| Crystal | Space group | Theory | Compression modulus [GPa] |
|---|---|---|---|
| CoTa7 | Pm-3 | DFT-r2SCAN | 210 |
| Ga2MgS2Se2 | P1 | DFT-HSE06 | 39 |